Simulation summary

Formula & Space group & Case & Method & γ_surf [J/m^2] \\
\hline
Pd₇SnGe₂ & I4/mmm, #139 & (1 0 0) facet, 8.0 Å thick film & DFT (PBEsol) & 1.4 \\